Calculated properties

Task: estimate the r2SCAN+rVV10 result for WFePb2O6 (P2_1/c).
Answer: largest local moment 3.60 μB, μ_0M 0.37 T, spin polarization ratio at the Fermi energy (absolute value) 100 % and FM stabilisation energy against the most favourable competing order 18 meV per magnetic atom

Q: What does r2SCAN give for Tc2LaNaO6 (Pmc2_1)?
A: The net spin moment is 0.00 Bohr magnetons per atom.

Q: What does PET-MAD corrected by r2SCAN give for LiGaSi2O6 (Ibam) (temperature: 1200)?
A: The average coefficient of linear thermal expansion between 300 K and 1200 K from MD simulations using a DFT-corrected machine-learning potential is 2.6 ppm/°C, the axial CTE anisotropy α_max − α_min (300–1200 K, MD with a DFT-corrected potential) is 5.5 ppm/°C and the absolute value of the average linear CTE (300–1200 K) is 2.6 ppm/°C.

Task: estimate the r2SCAN result for NiReV2 (Fm-3m).
Answer: largest local moment 1.05 μB, μ_0M 0.62 T, spin polarization ratio at the Fermi energy (absolute value) 54 % and FM stabilisation energy against the most favourable competing order 17 meV per magnetic atom

Q: What does PBEsol give for nickel metavanadate (P2_1/c)?
A: The calculated density is 4.94 g/cm³.

Task: estimate the r2SCAN result for MoVNbTiC4 (P3m1).
Answer: calculated density 6.90 g/cm³, energy relative to competing phases 68 meV per atom, cohesive energy per atom 7.03 eV per atom and electronic DOS g(E_F) 0.31 per eV per atom

Q: What does r2SCAN give for BeScP (P4/nmm)?
A: The volume per atom is 13.6 Å³/atom.

Task: estimate the r2SCAN+U result for CrBe2LiO4 (P3m1).
Answer: formation enthalpy -2.67 eV per atom